According to r²SCAN+rVV10, tetrakis(ethylmethylamido)hafnium adsorbed on clean Mo(110) surface (simulation cell cross-section 1.12 nm²) (remark: crowded by its periodic images) has a change in the surface-normal dipole moment per cell on adsorption, positive if its positive end is on the vacuum side of 1.11 e Å, a work-function shift on adsorption of -1.83 eV, a ZPVE contribution to the adsorption energy of -0.02 eV and an entropy change upon adsorption within the harmonic approximation, T = 250 °C, p = 1 bar of -291 J/(mol K).
At the r²SCAN+rVV10 level, phenylphosphonic acid adsorbed on bare W(110) (1.13 nm² cell) shows a change in the surface-normal dipole moment per cell on adsorption, positive if its positive end is on the vacuum side of 0.72 e Å, a work-function shift on adsorption of -1.16 eV, a ZPVE contribution to the adsorption energy of -0.13 eV and an entropy change upon adsorption within the harmonic approximation, T = 250 °C, p = 1 bar of -236 J/(mol K).
According to r²SCAN+rVV10, H2O adsorbed on a full inhibitor layer of methanesulfonic acid (bound by MeSO3H + OH* → CH3SO3* + H2O; 3.4 per nm²) on amorphous SiO2 with 4.1×10¹⁴ OH/cm² (simulation cell cross-section 1.45 nm²) (remark: one patch of a glass that a learned potential made; the slab has a lower form) has a change in the surface-normal dipole moment per cell on adsorption, positive if its positive end is on the vacuum side of -0.04 e Å, a ZPVE contribution to the adsorption energy of 0.09 eV and an entropy change upon adsorption within the harmonic approximation, T = 250 °C, p = 1 bar of -130 J/(mol K).
According to r²SCAN+rVV10, GeCl4 adsorbed on amorphous Al2O3 with 7.2 OH per nm² (1.11 nm² cell) (remark: includes a surface proton's move; one patch of a glass that a learned potential made; the slab has a lower form) has a change in the surface-normal dipole moment per cell on adsorption, positive if its positive end is on the vacuum side of -0.41 e Å, a ZPVE contribution to the adsorption energy of 0.07 eV and an entropy change upon adsorption within the harmonic approximation, T = 250 °C, p = 1 bar of -175 J/(mol K).
At the r²SCAN+rVV10 level, trimethylaluminium adsorbed on TiN(111) ending in a complete oxygen layer at the would-be nitrogen sites, with every third O atom bonded to H (simulation cell cross-section 0.93 nm²) shows a change in the surface-normal dipole moment per cell on adsorption, positive if its positive end is on the vacuum side of -0.51 e Å, a work-function shift on adsorption of 1.00 eV, a ZPVE contribution to the adsorption energy of 0.09 eV and an entropy change upon adsorption within the harmonic approximation, T = 250 °C, p = 1 bar of -212 J/(mol K).
According to r²SCAN+rVV10, AlCl3 adsorbed on clean Cu(111) surface (simulation cell cross-section 0.88 nm²) has a change in the surface-normal dipole moment per cell on adsorption, positive if its positive end is on the vacuum side of -0.25 e Å, a work-function shift on adsorption of 0.53 eV, a ZPVE contribution to the adsorption energy of 0.00 eV and an entropy change upon adsorption within the harmonic approximation, T = 250 °C, p = 1 bar of -150 J/(mol K).
According to r²SCAN+rVV10, dicarbonyl(cyclopentadienyl)(ethyl)ruthenium adsorbed on amorphous TiO2 with 4.1 OH per nm² (1.46 nm² cell) (remark: one patch of a glass that a learned potential made) has a change in the surface-normal dipole moment per cell on adsorption, positive if its positive end is on the vacuum side of 0.12 e Å, a ZPVE contribution to the adsorption energy of 0.02 eV and an entropy change upon adsorption within the harmonic approximation, T = 250 °C, p = 1 bar of -192 J/(mol K).
According to r²SCAN+rVV10, H2O adsorbed on a full inhibitor layer of aniline (bound by aniline + OH* → C6H6N* + H2O; 4.2 per nm²) on amorphous HfO2 with 6.7×10¹⁴ OH/cm² (simulation cell cross-section 1.19 nm²) (remark: one patch of a glass that a learned potential made) has a change in the surface-normal dipole moment per cell on adsorption, positive if its positive end is on the vacuum side of 0.19 e Å and a ZPVE contribution to the adsorption energy of 0.10 eV.
At the r²SCAN+rVV10 level, H2 adsorbed on β-Si3N4(0001) with 6.0 OH and 6.0 NH per nm², carrying the product of O-H* + MoO2(acac)2 → O-MoO2(acac)* + Hacac (simulation cell cross-section 1.50 nm²) (remark: the slab has a lower form) shows a change in the surface-normal dipole moment per cell on adsorption, positive if its positive end is on the vacuum side of 0.08 e Å, a ZPVE contribution to the adsorption energy of 0.04 eV and an entropy change upon adsorption within the harmonic approximation, T = 250 °C, p = 1 bar of -61 J/(mol K).
At the r²SCAN+rVV10 level, ethanol adsorbed on bare Co(0001) (0.84 nm² cell) shows a change in the surface-normal dipole moment per cell on adsorption, positive if its positive end is on the vacuum side of 0.55 e Å, a work-function shift on adsorption of -1.18 eV, a ZPVE contribution to the adsorption energy of 0.02 eV and an entropy change upon adsorption within the harmonic approximation, T = 250 °C, p = 1 bar of -148 J/(mol K).
According to r²SCAN+rVV10, BCl3 adsorbed on clean germanium (100) surface with p(2×2) ordering of buckled dimers (simulation cell cross-section 1.28 nm²) (remark: the adsorbed molecule has a nearly broken bond) has a change in the surface-normal dipole moment per cell on adsorption, positive if its positive end is on the vacuum side of -0.37 e Å, a ZPVE contribution to the adsorption energy of -0.02 eV and an entropy change upon adsorption within the harmonic approximation, T = 250 °C, p = 1 bar of -148 J/(mol K).
At the r²SCAN+rVV10 level, HfCl4 adsorbed on clean Ir(111) surface (simulation cell cross-section 1.02 nm²) shows a change in the surface-normal dipole moment per cell on adsorption, positive if its positive end is on the vacuum side of 0.01 e Å, a work-function shift on adsorption of -0.03 eV, a ZPVE contribution to the adsorption energy of 0.02 eV and an entropy change upon adsorption within the harmonic approximation, T = 250 °C, p = 1 bar of -184 J/(mol K).
At the r²SCAN+rVV10 level, GeH4 adsorbed on clean silicon (100) surface with p(2×2) ordering of buckled dimers (simulation cell cross-section 1.18 nm²) shows a change in the surface-normal dipole moment per cell on adsorption, positive if its positive end is on the vacuum side of 0.32 e Å, a ZPVE contribution to the adsorption energy of 0.02 eV and an entropy change upon adsorption within the harmonic approximation, T = 250 °C, p = 1 bar of -126 J/(mol K).
According to r²SCAN+rVV10, bis(ethylbenzene)molybdenum adsorbed on hydroxylated monoclinic ZrO2(-111) with 4.5 bridging OH nm⁻² (simulation cell cross-section 1.33 nm²) has a change in the surface-normal dipole moment per cell on adsorption, positive if its positive end is on the vacuum side of 0.31 e Å, a ZPVE contribution to the adsorption energy of 0.03 eV and an entropy change upon adsorption within the harmonic approximation, T = 250 °C, p = 1 bar of -204 J/(mol K).
At the r²SCAN+rVV10 level, HfI4 adsorbed on clean Ru(0001) surface (simulation cell cross-section 1.01 nm²) shows a change in the surface-normal dipole moment per cell on adsorption, positive if its positive end is on the vacuum side of 0.68 e Å, a work-function shift on adsorption of -1.29 eV, a ZPVE contribution to the adsorption energy of 0.01 eV and an entropy change upon adsorption within the harmonic approximation, T = 250 °C, p = 1 bar of -188 J/(mol K).
According to r²SCAN+rVV10, tetrakis(tert-butoxo)hafnium adsorbed on amorphous MoO3, OH coverage 4.1 nm⁻² (native MoOx model) (simulation cell cross-section 1.46 nm²) (remark: one patch of a glass that a learned potential made) has a change in the surface-normal dipole moment per cell on adsorption, positive if its positive end is on the vacuum side of 1.16 e Å, a ZPVE contribution to the adsorption energy of 0.08 eV and an entropy change upon adsorption within the harmonic approximation, T = 250 °C, p = 1 bar of -292 J/(mol K).
According to r²SCAN+rVV10, butylphosphonic acid adsorbed on bare C54-TiSi2(001) (1.57 nm² cell) (remark: the slab has a lower form) has a change in the surface-normal dipole moment per cell on adsorption, positive if its positive end is on the vacuum side of 0.48 e Å, a work-function shift on adsorption of -0.57 eV, a ZPVE contribution to the adsorption energy of 0.03 eV and an entropy change upon adsorption within the harmonic approximation, T = 250 °C, p = 1 bar of -233 J/(mol K).
According to r²SCAN+rVV10, H2 adsorbed on bare cubic TaN(100), distorted (simulation cell cross-section 1.54 nm²) (remark: a structure isn't fully relaxed; the ideal slab's distortion is peculiar to this cell) has a change in the surface-normal dipole moment per cell on adsorption, positive if its positive end is on the vacuum side of 0.14 e Å, a work-function shift on adsorption of -0.12 eV, a ZPVE contribution to the adsorption energy of 0.12 eV and an entropy change upon adsorption within the harmonic approximation, T = 250 °C, p = 1 bar of -103 J/(mol K).
At the r²SCAN+rVV10 level, acetic acid adsorbed on model Ru native oxide: disordered RuO2 overlayer on Ru(0001), 3.8 OH per nm² (simulation cell cross-section 1.57 nm²) (remark: one patch of a glass that a learned potential made) shows a change in the surface-normal dipole moment per cell on adsorption, positive if its positive end is on the vacuum side of 0.32 e Å, a work-function shift on adsorption of -0.36 eV, a ZPVE contribution to the adsorption energy of 0.04 eV and an entropy change upon adsorption within the harmonic approximation, T = 250 °C, p = 1 bar of -180 J/(mol K).
According to r²SCAN+rVV10, H2 adsorbed on Cu2O(100) with 5.6 bridging OH per nm² (a model of copper's native oxide), carrying the product of Ru(EtCp)2 → C14H17Ru* + H* (by C-H scission, and then H2O leaves to the gas, taking the surface's OH with it) (simulation cell cross-section 1.43 nm²) (remark: the precursor's own reaction is doubtful; the reference surface relaxed to a lower form) has a change in the surface-normal dipole moment per cell on adsorption, positive if its positive end is on the vacuum side of 0.00 e Å, a ZPVE contribution to the adsorption energy of 0.06 eV and an entropy change upon adsorption within the harmonic approximation, T = 250 °C, p = 1 bar of -80 J/(mol K).
According to r²SCAN+rVV10, aniline adsorbed on bare WC(0001), ending in W (simulation cell cross-section 0.88 nm²) has a change in the surface-normal dipole moment per cell on adsorption, positive if its positive end is on the vacuum side of 0.79 e Å, a work-function shift on adsorption of -1.62 eV, a ZPVE contribution to the adsorption energy of -0.05 eV and an entropy change upon adsorption within the harmonic approximation, T = 250 °C, p = 1 bar of -216 J/(mol K).
At the r²SCAN+rVV10 level, bis(cyclopentadienyl)ruthenium adsorbed on clean Pt(111) surface (simulation cell cross-section 1.07 nm²) (remark: crowded by its periodic images; its electronic state is in doubt; the adsorbed molecule has a nearly broken bond) shows a change in the surface-normal dipole moment per cell on adsorption, positive if its positive end is on the vacuum side of 1.10 e Å, a work-function shift on adsorption of -1.87 eV, a ZPVE contribution to the adsorption energy of -0.03 eV and an entropy change upon adsorption within the harmonic approximation, T = 250 °C, p = 1 bar of -194 J/(mol K).
According to r²SCAN+rVV10, GeH4 adsorbed on bare Si0.5Ge0.5(100) slab whose surface dimers are buckled with p(2×2) periodicity (simulation cell cross-section 1.22 nm²) (remark: one random arrangement of the alloy) has a change in the surface-normal dipole moment per cell on adsorption, positive if its positive end is on the vacuum side of 0.29 e Å, a ZPVE contribution to the adsorption energy of 0.03 eV and an entropy change upon adsorption within the harmonic approximation, T = 250 °C, p = 1 bar of -126 J/(mol K).
According to r²SCAN+rVV10, (ethylcyclopentadienyl)(pyrrolyl)ruthenium adsorbed on amorphous Ta2O5 with 4.7×10¹⁴ OH/cm² (simulation cell cross-section 1.27 nm²) (remark: one patch of a glass that a learned potential made; the slab has a lower form) has a change in the surface-normal dipole moment per cell on adsorption, positive if its positive end is on the vacuum side of 0.21 e Å, a ZPVE contribution to the adsorption energy of 0.05 eV and an entropy change upon adsorption within the harmonic approximation, T = 250 °C, p = 1 bar of -207 J/(mol K).